[r2SCAN meta-GGA] CoP₂ (cobalt diphosphide) (Pnnm): mean Bader charge on cobalt atoms = 0.22 e, mean Bader charge on phosphorus atoms = -0.11 e
[r2SCAN+U+rVV10] FeCs₄SbCl₁₂ (P4/mmm): mean Bader charge on cesium atoms = 0.87 e, mean Bader charge on iron atoms = 1.69 e, mean Bader charge on antimony atoms = 2.33 e, mean Bader charge on chlorine atoms = -0.63 e
[r2SCAN+rVV10] La₂CaTe₄ (P2/m): mean Bader charge on calcium atoms = 1.48 e, mean Bader charge on lanthanum atoms = 1.74 e, mean Bader charge on tellurium atoms = -1.24 e
[r2SCAN meta-GGA] SnZnNa₂O₄ (P2/m): mean Bader charge on sodium atoms = 0.87 e, mean Bader charge on zinc atoms = 1.31 e, mean Bader charge on tin atoms = 2.46 e, mean Bader charge on oxygen atoms = -1.38 e
[r2SCAN+rVV10] Rb₂Ge₂Se₅ (C2/c): mean Bader charge on rubidium atoms = 0.83 e, mean Bader charge on germanium atoms = 1.04 e, mean Bader charge on selenium atoms = -0.75 e
[r2SCAN meta-GGA] Hg₃Au₂Sc₃ (P6̄2m): mean Bader charge on scandium atoms = 1.63 e, mean Bader charge on gold atoms = -1.45 e, mean Bader charge on mercury atoms = -0.67 e
[r2SCAN meta-GGA] Sn₂Ga (R3̄m): mean Bader charge on gallium atoms = -0.04 e, mean Bader charge on tin atoms = 0.02 e
[r2SCAN meta-GGA] Al₃Nb₂Ti₃ (Immm): mean Bader charge on titanium atoms = 0.81 e, mean Bader charge on niobium atoms = -0.18 e, mean Bader charge on aluminum atoms = -0.69 e
[r2SCAN meta-GGA] magnesium phosphate-III: mean Bader charge on magnesium atoms = 1.78 e, mean Bader charge on phosphorus atoms = 3.89 e, mean Bader charge on oxygen atoms = -1.64 e
[r2SCAN+rVV10] Rb₅Te₂Cl₂ (Cmce): mean Bader charge on rubidium atoms = 0.80 e, mean Bader charge on tellurium atoms = -1.12 e, mean Bader charge on chlorine atoms = -0.88 e
[r2SCAN meta-GGA] OsLi₆N₄ (P4₂/nmc): mean Bader charge on lithium atoms = 0.87 e, mean Bader charge on osmium atoms = 1.58 e, mean Bader charge on nitrogen atoms = -1.69 e
[r2SCAN+rVV10] C₁₆H₁₂BClN₂ (P2₁): mean Bader charge on carbon atoms = 0.00 e, mean Bader charge on hydrogen atoms = 0.11 e, mean Bader charge on boron atoms = 2.21 e, mean Bader charge on nitrogen atoms = -1.58 e, mean Bader charge on chlorine atoms = -0.27 e
[r2SCAN meta-GGA] Dy₃Ga₅O₁₂ (dysprosium gallium garnet) (Ia3̄d): mean Bader charge on dysprosium atoms = 2.24 e, mean Bader charge on gallium atoms = 1.95 e, mean Bader charge on oxygen atoms = -1.37 e
[r2SCAN meta-GGA] BiAg₂S₃ (P1̄): mean Bader charge on silver atoms = 0.52 e, mean Bader charge on bismuth atoms = 1.31 e, mean Bader charge on sulfur atoms = -0.78 e
[r2SCAN meta-GGA] Al₄Zn₂Sr₃ (P6̄m2): mean Bader charge on strontium atoms = 1.34 e, mean Bader charge on zinc atoms = -0.85 e, mean Bader charge on aluminum atoms = -0.58 e
[r2SCAN+rVV10] α-gold monoselenide: mean Bader charge on gold atoms = 0.09 e, mean Bader charge on selenium atoms = -0.09 e
[r2SCAN meta-GGA] LaPdAgSn2 (P4/nmm): mean Bader charge on lanthanum atoms = 1.57 e, mean Bader charge on palladium atoms = -1.04 e, mean Bader charge on silver atoms = -0.46 e, mean Bader charge on tin atoms = -0.04 e
[r2SCAN meta-GGA] Sn₂Pd₉Ta (P4/mmm): mean Bader charge on tantalum atoms = 1.64 e, mean Bader charge on palladium atoms = -0.36 e, mean Bader charge on tin atoms = 0.81 e
[r2SCAN meta-GGA] Zr₅Mg₃ (Pmm2): mean Bader charge on magnesium atoms = 1.00 e, mean Bader charge on zirconium atoms = -0.58 e
[r2SCAN+U+rVV10] Cr₃SCl₇ (P3m1): mean Bader charge on chromium atoms = 1.59 e, mean Bader charge on sulfur atoms = -0.74 e, mean Bader charge on chlorine atoms = -0.57 e
[r2SCAN meta-GGA] RhAu2In2Bi2 (C2/m): mean Bader charge on rhodium atoms = -0.62 e, mean Bader charge on gold atoms = -0.71 e, mean Bader charge on indium atoms = 0.69 e, mean Bader charge on bismuth atoms = 0.33 e
[r2SCAN meta-GGA] AlCuLaSi₂ (I4̄m2): mean Bader charge on lanthanum atoms = 1.40 e, mean Bader charge on copper atoms = -0.27 e, mean Bader charge on aluminum atoms = 1.75 e, mean Bader charge on silicon atoms = -1.44 e
[r2SCAN meta-GGA] Ga₈InZn₂ (Cm): mean Bader charge on zinc atoms = 0.02 e, mean Bader charge on indium atoms = 0.29 e, mean Bader charge on gallium atoms = -0.04 e
[r2SCAN meta-GGA] Ag₅Mg₂ (C2/c): mean Bader charge on magnesium atoms = 1.55 e, mean Bader charge on silver atoms = -0.62 e